Computed values

Al2PuBr8 (space group C2/c) was studied in r2SCAN+rVV10, where its nearest neighbours (Al–Br) equals 2.25 Å and its nearest neighbours (Pu–Br) equals 3.03 Å.